DFT results

Cd₂Zn₃S₂Se₃ (100) surface (space group Imm2, No. 44), 6.0 Å thick film | HISS | calculated band gap 2.93 eV